Calculated properties

Q: What does DFT-r2SCAN give for rhombohedral La6Ce3N10 in R-3m, #166?
A: The shear modulus is 27 GPa and the elastic modulus is 77 GPa.

Task: estimate the DFT-r2SCAN result for monoclinic CrSi2O7 in C2, #5.
Answer: shear modulus 14 GPa and elastic modulus 34 GPa

Q: What does r2SCAN+rVV10 give for trigonal CuScS2 in P3m1, #156?
A: The shear modulus is 41 GPa and the elastic modulus is 107 GPa.

Task: estimate the DFT (LDA) result for orthorhombic Ac2Pd6Si in Pmmn, #59.
Answer: shear modulus 24 GPa and elastic modulus 68 GPa

Q: What does r2SCAN+rVV10 give for monoclinic ZnNiP2S6 in P2/m, #10?
A: The shear modulus is 23 GPa and the elastic modulus is 58 GPa.

Task: estimate the DFT-r2SCAN result for MnCoNiGa in F-43m.
Answer: shear modulus 96 GPa and elastic modulus 244 GPa

Task: estimate the DFT-r2SCAN result for orthorhombic Yb3AsN in Pnma, #62.
Answer: shear modulus 35 GPa and elastic modulus 90 GPa

Q: What does DFT-r2SCAN give for orthorhombic IrSn3 in Cmce, #64?
A: The shear modulus is 57 GPa and the elastic modulus is 144 GPa.

Q: What does DFT-r2SCAN give for hexagonal Sc3MgC2 in P63/mmc, #194?
A: The shear modulus is 26 GPa and the elastic modulus is 70 GPa.

Q: What does DFT-r2SCAN give for orthorhombic NbCoSi in Pnma, #62?
A: The shear modulus is 141 GPa and the elastic modulus is 353 GPa.

Task: estimate the r2SCAN+U result for Ba7Cu4Ir4SbO24 in P1.
Answer: shear modulus 52 GPa and elastic modulus 135 GPa

Q: What does DFT-r2SCAN give for orthorhombic Lu2BeO4 in Pnma, #62?
A: The shear modulus is 87 GPa and the elastic modulus is 223 GPa.

Q: What does r2SCAN+rVV10 give for monoclinic Cs2RbAl2AsSe3 in P21/m, #11?
A: The shear modulus is 11 GPa and the elastic modulus is 29 GPa.

Task: estimate the r2SCAN+rVV10 result for cubic ordered RbGa0.5Al0.5F3 in Fm-3m, #225.
Answer: shear modulus 17 GPa and elastic modulus 47 GPa

Task: estimate the r2SCAN+rVV10 result for ZnBe2S3 in Imm2.
Answer: shear modulus 56 GPa and elastic modulus 139 GPa

Q: What does r2SCAN+rVV10 give for HoErWB6 in Pbam?
A: The shear modulus is 200 GPa and the elastic modulus is 461 GPa.